Calculated properties

| Compound | Space group | Case | Theory | Remark | Result |
|---|---|---|---|---|---|
| free-standing Hf0.5Zr0.5O2 slab (parent phase: antipolar orthorhombic Pbca, orientation: (001), cation layers: 6) | - | indexed on a 10.0 × 5.2 × 5.1 Å cell, Hf and Zr in alternate planes, bare, doped with 2 N for O and 1 O vacancy per 53 Å² cell, dopants in the outermost cation layer | r2SCAN+rVV10 | not checked against measurements; includes a lasting rearrangement of the host | average bond-vector change from doping in cation layer 1, counting from the doped side 0.70 Å; average bond-vector change from doping in cation layer 2, counting from the doped side 0.38 Å; average bond-vector change from doping in cation layer 3, counting from the doped side 0.18 Å; average bond-vector change from doping in cation layer 4, counting from the doped side 0.04 Å; average bond-vector change from doping in cation layer 5, counting from the doped side 0.01 Å; average bond-vector change from doping in cation layer 6, counting from the doped side 0.01 Å |
| 4H-carborundum | - | Cl(C)-H(i), on the quasi-cubic site of C, net spin 0 μB at charge +2 and 1 μB at charge +1 | DFT-HSE06 | - | mass-weighted displacement ΔQ between charge states +2 and +1 1.56 amu^½ Å; maximum atomic displacement between charge states +2 and +1 0.27 Å |
| bilayer of WSiGeN4 (N-Si-N-W-N-Ge-N from the bottom) on WSi2N4 in AbBcBbA CaAbAaC stacking | - | sites lettered from the bottom, anions in capitals, strained to a common lattice | HSE06-D3(BJ) on r2SCAN+rVV10 geometries | not checked against measurements; sensitive to the layer spacing, which this method didn't relax | ΔE relative to AbBcBbA BcCaCcB stacking 0.06 meV per unit cell |
| zincblende aluminium arsenide | - | C(As)-Si(Al), charge 0, atom: C with 1 Si at 1.90 Å and 3 Al at 2.08 Å, part of the defect | r2SCAN ΔSCF | such values missed their lab check; one k-point can split like atoms by about 0.3 eV | C 1s core-level binding energy shift relative to substitutional C on the As site in charge state -1 0.99 eV; initial-state contribution to the C 1s core-level shift relative to substitutional C on the As site in charge state -1 1.01 eV; final-state component of the C 1s CLS (vs. C_As with q = -1) -0.02 eV |
| the product complex of the gas-phase protolysis Pt(CH2CHCH2)2 + HBr → Pt(CH2CHCH2)Br + CH3CHCH2 | - | singlet | ωB97X-D3(BJ) | - | hydrogen–carbon distance for the bond that the reaction forms 1.10 Å; bond order (Mayer) of the H–C bond formed on going from reactants to products 0.96 |
| copper | Fm-3m, #225 | Rh_Cu-N_i pair, 108-site supercell | DFT-r2SCAN | - | Rh–N interatomic distance (most energetically favourable geometry identified) 1.93 Å |
| pristine rutile TiO2(110) | - | etch step CHF3(g) → CHF2 (on 1 O and 1 Ti) + F (on 1 Ti) (CHF3 breaking its C-F bond), 1.15 nm² cell | ωB97M-V//r2SCAN+rVV10 | not checked against measurements; sensitive to the slab's thickness | adsorption energy E_ads prior to reaction, with negative values for exothermic adsorption -0.66 eV; reaction energy ΔEr from the isolated reactants to the product -1.89 eV |
| Ir(111), with a quarter layer of O in fcc hollows (2×2) | - | band of the Ru-C stretch of CH bonded to two C and Ru (mixed with the skeletal bend at C bonded to three C and Ru; skeletal bend at CH bonded to two C and Ru; 5 modes per cell) at the reacting site after the step Ru(EtCp)2 → C14H17Ru* + H* (Ru(EtCp)2 dissociates at a C-H bond of an ethyl's CH3), 1.0 nm² cell | r2SCAN+rVV10 | the product may have lower forms | average interatomic distance in the bonds that stretch 2.180 Å; Cartesian harmonic force constant k coupling the two atoms along their bond 6.3 eV/Å²; weight of the assigned motion in the band 44 % |
| Sb solute atom at the Σ9 (221) symmetric tilt grain boundary about the [1-10] axis in body-centred cubic Mo | - | one solute atom per 0.89 nm² | DFT-PBEsol | only its sign in r2SCAN was checked against measurements | change in ideal work of separation per segregant atom, Rice-Wang thermodynamic model, segregant at its most favourable site on either fracture surface (negative if embrittling) -2.32 eV |
| reaction AlH3(N(CH3)3)* → AlH2(N(CH3)3)* + H* on Al-terminated θ-CuAl2(001) precovered with 6.2 I per nm² | - | 1.46 nm² cell | harmonic transition-state theory on optB88-vdW//rev-vdW-DF2 | the same calculation in rev-vdW-DF2 missed its lab check on clean surfaces' barriers; the layer rearranges into a higher form than its reference, and a lower one may exist; may be too fast, as any rise to the separated fragments isn't counted | log10 of the rate constant of the forward reaction in s⁻¹ at 200 °C 7.7; log10 of the rate constant of the forward reaction in s⁻¹ at 300 °C 8.6; log10 of the rate constant of the forward reaction in s⁻¹ at 400 °C 9.3 |
| α-cristobalite SiO2(101) with 4.9 single silanols per nm² | - | reaction O-InMe2* + H2Se → O-InMe(SeH)* + CH4 (co-reactant's ligand exchange; following O-H* + InMe3 → O-InMe2* + CH4; the grafted In is bonded to one O and one OH of the surface), 1.63 nm² cell | HSE06-D3(BJ)//r2SCAN+rVV10 with a CCSD(T) cluster correction | not checked against measurements | binding energy of the reactant to the surface (negative if bound) -0.43 eV; overall reaction energy ΔE (isolated reactants → isolated products) -1.44 eV; net energy change for adsorption plus surface reaction, starting from separated reactants and excluding product desorption -1.57 eV; desorption energy of the gaseous byproduct 0.13 eV |
| Co(CO)3(NO)* on CoSi2(111) (Si-terminated) with 8.1 Cl per nm² pre-adsorbed | - | 1.12 nm² cell | rev-vdW-DF2 | the surface itself rearranges | Bader charge on the adsorbate (net) 0.00 e; Δφ on adsorption 0.05 eV; highest harmonic vibrational frequency of the adsorbate 2074 cm^-1 |
| amorphous HfO2 on amorphous Al2O3 | - | O atom (bonded to 2 Al at 1.77 to 1.78 Å and 1 Hf at 2.04 Å; 3.7 Å from the defect's centre; 1.0 Å into the amorphous Al2O3 from the interface) at interstitial H (charge +1; 0.7 Å into the amorphous HfO2 from the interface) in a stack | PBEsol ΔSCF on HSE06 geometries | atoms' shifts narrowly missed their lab check; one small model of the interface; includes a wider rearrangement of the stack | O 1s chemical shift relative to the same atom in the absence of the defect 0.09 eV; initial-state contribution to the O 1s core-level shift relative to the same atom without the defect 0.09 eV; final-state (screening) contribution to the O 1s binding energy shift relative to the same atom in the defect-free structure 0.00 eV |
| Al(CH3CH(CH2)CH3)F2* on Al/Ru-terminated RuAl(110) | - | - | RPBE//rev-vdW-DF2 | the same calculation in rev-vdW-DF2 missed its lab check on binding energies | ΔG of adsorption at 200 °C and a pressure of 10 Pa, harmonic adsorbate model 0.69 eV; ΔG of adsorption at 300 °C and a pressure of 10 Pa, harmonic adsorbate model 0.97 eV; ΔG of adsorption at 400 °C and a pressure of 10 Pa, harmonic adsorbate model 1.24 eV |
| ligand redistribution MoH(O)2Br(g) + SiH4(g) → MoH2(O)2(g) + SiH3Br(g) | - | - | transition-state theory with Eckart tunneling on CCSD(T)//ωB97X-D3(BJ) | not checked against measurements; its basis overbinds saddles with such heavy atoms, so the barrier is probably too low | log10 of the bimolecular rate constant in cm³/(molecule·s) at 100 °C (high-pressure limit) -25.6; log10 of the bimolecular rate constant in cm³/(molecule·s) at 200 °C (high-pressure limit) -23.0; log10 of the bimolecular rate constant in cm³/(molecule·s) at 300 °C (high-pressure limit) -21.3; log10 of the bimolecular rate constant in cm³/(molecule·s) at 400 °C (high-pressure limit) -20.1 |
| a-SiC:H with 42 at.% H (modeled as Si40C44H60) | - | reaction Si-H + HBr → Si-Br + H2 of one molecule with one Si-H bond, at one 1.49 Å bond picked for a low product, with the attacked Si bonded to 1 H and 3 C, and the leaving H to 1 Si, before the molecule comes | r2SCAN+rVV10 | the glass is a bond-switching model | partial charge of the attacked silicon from Bader analysis 2.74 e; Bader charge of the leaving hydrogen -0.67 e |
| wurtzite aluminium nitride | P63mc, #186 | Al(N), net spin 1 μB at charge -1 and 0 μB at charge -2 | HISS | this method missed its lab check | charge-state transition level (2-/-) referenced to the VBM 5.25 eV; charge-state transition level (2-/-) under the CBM 1.37 eV |
| a-In–Ga–Zn–O with cation ratio In:Ga:Zn = 2:3:1 | - | In atom (bonded to 4 O; to 5 O without the defect; 2.25 Å from the defect) at an O vacancy (charge +2; the missing O was bonded to 4 In; nearest metals In at 2.0 Å, In at 2.3 Å, In at 2.3 Å, In at 2.4 Å and Ga at 3.8 Å) | HSE06 on r2SCAN geometries | such values missed their lab check, which had only other elements; a learned potential made the glass; includes a lasting rearrangement of the glass | ¹¹⁵In NQCC (C_Q) -279 MHz |
| [Ba(C3H2O4)(OH)(H2O)5]- in aqueous media | - | distorted capped trigonal prismatic, singlet, ligand bound by 1 carboxyl O; ligand, in any protonation state: malonate | ωB97M-V/SMD//B3LYP-D4 with no outer waters | - | highest occupied orbital eigenvalue εH -9.625 eV; LUMO energy level (E_LUMO, potentially a diffuse state) 0.415 eV; gas-to-solution transfer energy (continuum solvent model) -419.1 kJ/mol; dipole moment about the center of mass 15.77 D |
| PtSSe on PtS2 with the Se plane at the interface (Se-Pt-S upward), AbC BcA stacking | - | sites lettered from the bottom, anions in capitals, strained to a common lattice | r2SCAN+rVV10 | not checked against measurements | E_VBM relative to the top-surface vacuum level, at k = Γ + 0.23(K − Γ) -6.577 eV; wavefunction weight on layer 1 from the bottom at the valence band edge Ev 16 %; wavefunction weight on layer 2 from the bottom at the valence band edge Ev 84 %; CBM with respect to the top-surface vacuum level (at 0.50 of the distance from Γ to M) -5.314 eV; CBM weight on layer 1 from the bottom 82 %; CBM weight on layer 2 from the bottom 18 % |
| cubic diamond (carbon) | - | B(C)-Ge(C), charge 0, C3v symmetry | RPBE at r2SCAN's lattice | - | average B–C bond length over 3 bonds to the defect B 1.535 Å |
| aqueous conversion of [Bi(NO3)2(H2O)4]⁺ (distorted dodecahedral, singlet, ligand bound by 4 O) to [Bi(NO3)2(H2O)5]⁺ (dodecahedral, singlet, ligand bound by 3 O) | - | balanced by liquid water; ligand, in any protonation state: nitrate | r2SCAN-D4/SMD//B3LYP-D4 with no outer waters | not checked against measurements | standard Gibbs energy change (ΔG°, 25 °C) 4.1 kJ/mol |
| the reaction SiH3Cl* → SiH3* + Cl* on Si-terminated Mo3Si(110) precovered with 8.9 Si per nm² | - | 1.35 nm² cell | rev-vdW-DF2 | - | Si-Cl separation at the saddle point for the dissociating bond 2.25 Å; imaginary frequency of the transition state (magnitude, rigid slab) 120 cm^-1; net charge on the adsorbate at the saddle point (Bader partitioning) -0.10 e; ZPE correction to the forward barrier -0.01 eV |
| diamond-cubic Ge | Fd-3m | Cu on Ge's site, at the measured lattice, charge 0, spin 1/2, about Cs symmetry, nucleus: Cu with 4 Ge at 2.30 to 2.38 Å, part of the defect and with the most spin | r2SCAN on HSE06 geometries | transition-metal guests' couplings missed their lab check; probably depends on the cell's size; sensitive to the k-mesh; much of the isotropic part may be the PAW potential's error; rough, as it's sensitive to the k-mesh; the orbital term is left out, and may be large | Fermi contact contribution to the ⁶³Cu hyperfine coupling -31.8 MHz |